Computed values

With PBE, we obtain for a neutral vacancy on the Ti sublattice in tetragonal KLaTi2O6 (P4/mmm) (supercell size: 40 atoms) (remark: doubtful: the moment doesn't fit the electron count, so bands are partly filled on this k-mesh) a theoretical width of the largest electronic gap close to EF of 1.896 eV and a theoretical energy gap between occupied and unoccupied states of 0.000 eV.
With PBE, we obtain for a neutral vacancy on the Zn sublattice (site 4 of 4) in rhombohedral ordered ZnSe0.25Te0.75 (R3m) (supercell size: 32 atoms) a theoretical width of the largest electronic gap close to EF of 0.589 eV and a theoretical energy gap between occupied and unoccupied states of 0.000 eV.
Calculations on a neutral W-on-Te antisite in a sheet of WTe2 (36-atom cell) with HSE06 yield a theoretical width of the largest electronic gap close to EF of 0.548 eV, a total magnetic moment per cell of 2 μB and a largest single-site spin moment (m_max) of 1.110 μB.
In experiments on undoped LaLuO3 (perovskite, Pnma), the optical gap is 5.6 eV. Calculations on Hf replacing Lu (site 2 of 3) in trigonal LaLuO3 (P3m1) (doped with 16.7% hafnium) with optB88-vdW yield a theoretical width of the largest electronic gap close to EF of 2.638 eV and a theoretical energy gap between occupied and unoccupied states of 0.000 eV.
Calculations on perovskite KMgF3 with PBE0 yield a theoretical width of the largest electronic gap close to EF of 10.37 eV and a theoretical energy gap between occupied and unoccupied states of 10.37 eV.
With PBE, we obtain for trigonal SnC (P3m1) a theoretical width of the largest electronic gap close to EF of 0.680 eV and a theoretical energy gap between occupied and unoccupied states of 0.680 eV.
With revPBE, we obtain for Bi replacing Te in orthorhombic Au3TaS2Te2 (Cmm2) ((010) biaxial strain ε∥ = -0.8% (ordered-cell indexing), 25% Bi) a theoretical width of the largest electronic gap close to EF of 0.668 eV and a theoretical energy gap between occupied and unoccupied states of 0.000 eV.
Calculations on a neutral vacancy on the Te sublattice in cubic Li3SrGaTe4 (P-43m) (supercell size: 36 atoms) with PBE (remark: doubtful) yield a theoretical width of the largest electronic gap close to EF of 0.734 eV.
Calculations on a neutral vacancy on the Zn sublattice (next to 4 S) in trigonal Mg3Zn3S5Se (P3m1) (supercell size: 36 atoms) with r²SCAN (remark: doubtful: the moment doesn't fit the electron count, so bands are partly filled on this k-mesh) yield a theoretical width of the largest electronic gap close to EF of 2.333 eV and a theoretical energy gap between occupied and unoccupied states of 0.000 eV.
With PW91, we obtain for O replacing N (next to 3 Ge) in hexagonal ordered Ge1.5Si1.5N4 (P-6) (doped with 12.5% oxygen) a theoretical width of the largest electronic gap close to EF of 2.240 eV and a theoretical energy gap between occupied and unoccupied states of 0.000 eV.
With GLLB-SC, we obtain for neutral antisite Se on the S sublattice in trigonal ordered MoS0.5Se1.5 (P3m1) (supercell size: 24 atoms) a theoretical width of the largest electronic gap close to EF of 1.086 eV and a theoretical energy gap between occupied and unoccupied states of 1.086 eV.
With mBJ, we obtain for the neutral Ta self-interstitial in monoclinic ordered LaTa0.5Nb0.5O4 (P2) (supercell size: 24 atoms) a theoretical width of the largest electronic gap close to EF of 2.764 eV and a theoretical energy gap between occupied and unoccupied states of 0.268 eV.
With PBEsol, we obtain for neutral antisite Te on the Bi sublattice (site 2 of 3) in a sheet of Bi3SbSe2Te4 (supercell size: 20 atoms) (remark: doubtful: the moment doesn't fit the electron count, so bands are partly filled on this k-mesh) a theoretical width of the largest electronic gap close to EF of 0.612 eV and a theoretical energy gap between occupied and unoccupied states of 0.000 eV.
With GFN1-xTB (tight binding), we obtain for a neutral H interstitial in SnSi5C6 (P3m1) (48-atom cell) a theoretical width of the largest electronic gap close to EF of 0.890 eV and a theoretical energy gap between occupied and unoccupied states of 0.000 eV.
With r2SCAN+D3(BJ)-ATM, we obtain for triclinic In2GaSe3 (P1) a theoretical width of the largest electronic gap close to EF of 1.001 eV and a theoretical energy gap between occupied and unoccupied states of 1.001 eV.
As measured, HfO2 (phase not stated) has a band gap of 6.0 eV (gate oxide). Calculations on a neutral vacancy on the Hf sublattice in tetragonal HfO2 (P4_2/nmc) (biaxial ε∥ = +3% on (001), 24 atoms/cell) with PBEsol yield a theoretical width of the largest electronic gap close to EF of 3.810 eV and a theoretical energy gap between occupied and unoccupied states of 0.210 eV.